PBEsol predicts that InAl4P2As3 (space group R3m) (+2% uniaxial strain along [0001], other dimensions held) has a mean electron mass of 0.33 m_e.